(2×2)-O/Ru(0001) (0.25 ML, hcp hollow), surface Ru atom (bonded to H and 9 Ru, and to Si of the adsorbate; 1.1 Å below the adsorbate-free surface's top heavy atom; one of 4 alike) beside reacted Si2H6 (split into 2 × SiH2 (on O and Ru) and 2 × H (on Ru)), coverage 0.99 per nm² / r2SCAN+rVV10 (remark: other products may be lower) / bond length Ru-H: 1.68 Å / shortest bond length Ru-Ru: 2.63 Å / longest bond length Ru-Ru: 2.75 Å / bond length Ru-Si (to the adsorbate): 2.42 Å
RuAl(110) (clean surface), surface Ru atom (bonded to H, 6 Al and 4 Ru, and to Si of the adsorbate; 0.1 Å above the adsorbate-free surface's top heavy atom; one of 2 alike) beside reacted SiH3Cl (split into SiH (on Ru), 2 × H (on Ru) and Cl (on Al and Ru)), coverage 1.00 per nm² / r2SCAN+rVV10 (remark: other products may be lower) / bond length Ru-H: 1.76 Å / shortest bond length Ru-Al: 2.57 Å / longest bond length Ru-Al: 2.67 Å / shortest bond length Ru-Ru: 2.94 Å / longest bond length Ru-Ru: 3.06 Å / bond length Ru-Si (to the adsorbate): 2.27 Å